Calculated properties

When Mo(110) on ZrO2(210) (polar orthorhombic hafnia structure) is calculated with r2SCAN+rVV10 (remark: this method failed a lab check: a work of adhesion's change between two substrates), the work of interfacial separation per unit area is 1.72 J/m^2, the min(W_sep, 2γ_metal) is 1.72 J/m^2 and the equilibrium wetting angle θ_eq is 119 deg. We ran r2SCAN+rVV10 on I41md NbP(101) on F-43m GaSb(110) (remark: this method failed a lab check: work of separation) and found that its interface separation energy is 1.65 J/m^2. We ran r2SCAN+rVV10 on bilayer CoTe (remark: this method failed a lab check: work of separation) and found that its separation work is 0.346 J/m^2. When TiO₂(100) [P4₂/mnm] deposited on cubic HfO₂(110), fit 3 is calculated with r2SCAN+rVV10, the interface separation energy is 1.71 J/m^2, the shortest film–substrate distance is 1.74 Å and the interfacial dipole is 1.86 eV. When Fm-3m Ni(100) on Fd-3m HfMo2(100) is calculated with r2SCAN+rVV10, the interface separation energy is 4.92 J/m^2, the shortest film–substrate distance is 2.44 Å and the contact potential difference Φ(film) − Φ(substrate) is 1.41 eV. We ran r2SCAN+rVV10 on NaCl(110) deposited on Bi₂Se₃O₁₀(110), fit 2 and found that its interface separation energy is 0.370 J/m^2, its shortest film–substrate distance is 2.18 Å and its interfacial dipole is 0.260 eV. When cubic CdS(100) deposited on Cu₂ZnSnSe₄(100) is calculated with r2SCAN+rVV10, the interface separation energy is 1.80 J/m^2, the shortest film–substrate distance is 2.24 Å and the interfacial dipole is 0.599 eV. We ran r2SCAN+rVV10 on BaO(100) deposited on AuBr(001) and found that its interface separation energy is 0.330 J/m^2, its shortest film–substrate distance is 3.14 Å and its interfacial dipole is -1.00 eV. We ran r2SCAN+rVV10 on Ta₂GaC(0001) deposited on CaZnF₄(101) (remark: this method failed a lab check: work of separation) and found that its interface separation energy is 1.86 J/m^2. When Fm-3m GeTe(110) on Pm-3m LaAlO3(110) is calculated with r2SCAN+rVV10, the interface separation energy is 0.586 J/m^2, the shortest film–substrate distance is 1.93 Å and the interfacial dipole is 0.834 eV. We ran r2SCAN+rVV10 on SrF₂(110) deposited on RbLaO₂(101̄4) and found that its interface separation energy is 0.847 J/m^2, its shortest film–substrate distance is 2.54 Å and its interfacial dipole is 0.427 eV. When RuO₂(100) deposited on CdF₂(110) is calculated with r2SCAN+rVV10 (remark: this method failed a lab check: work of separation), the interface separation energy is 0.991 J/m^2. When R-3c Al2O3(01-12) on C2/m MnPS3(001) is calculated with r2SCAN+rVV10, the interface separation energy is 0.327 J/m^2, the shortest film–substrate distance is 2.97 Å and the interfacial dipole is 0.225 eV. We ran r2SCAN+rVV10 on Cu(111) deposited on hexagonal BN(0001) (remark: this method failed a lab check: work of separation) and found that its interface separation energy is 0.510 J/m^2. When P42/mnm RuO2(100) on P63/mmc Er(0001) is calculated with r2SCAN+rVV10, the interface separation energy is 7.94 J/m^2, the shortest film–substrate distance is 2.05 Å and the contact potential difference Φ(film) − Φ(substrate) is 2.41 eV. We ran r2SCAN+rVV10 on cubic CdSe(110) deposited on PbSe(110) and found that its interface separation energy is 0.792 J/m^2, its shortest film–substrate distance is 2.68 Å and its interfacial dipole is 0.473 eV. When PdCoO₂(011̄5) deposited on CaS(100) is calculated with r2SCAN+rVV10 (remark: this method failed a lab check: work of separation), the interface separation energy is 1.09 J/m^2. We ran r2SCAN+rVV10 on CaO(100) deposited on LaOF(100) and found that its interface separation energy is 0.789 J/m^2, its shortest film–substrate distance is 2.28 Å and its interfacial dipole is 0.0635 eV. When SrMoO₄(001) deposited on SrWO₄(001) is calculated with r2SCAN+rVV10, the interface separation energy is 1.36 J/m^2, the shortest film–substrate distance is 2.56 Å and the interfacial dipole is 0.00522 eV. When SrF₂(111) deposited on InSe(0001) [P6₃/mmc] is calculated with r2SCAN+rVV10, the interface separation energy is 0.302 J/m^2, the shortest film–substrate distance is 3.46 Å and the interfacial dipole is 0.00682 eV. When LiF(100) deposited on AgInTe₂(001) is calculated with r2SCAN+rVV10, the interface separation energy is 0.121 J/m^2, the shortest film–substrate distance is 3.19 Å and the interfacial dipole is -0.117 eV. We ran r2SCAN+rVV10 on ZrMo₂O₈(111̄) deposited on Nb₂O₅(111) and found that its interface separation energy is 1.04 J/m^2, its shortest film–substrate distance is 2.00 Å and its interfacial dipole is 0.733 eV. When P63mc PbI2(0001) [4H polytype] on R-3m RbLuS2(0001) is calculated with r2SCAN+rVV10, the interface separation energy is 0.213 J/m^2, the shortest film–substrate distance is 3.65 Å and the interfacial dipole is 2.08 eV. When P-3m1 ZrS2(0001) on Cmcm Al2TiO5(010) is calculated with r2SCAN+rVV10, the interface separation energy is 0.372 J/m^2, the shortest film–substrate distance is 2.21 Å and the interfacial dipole is 0.219 eV.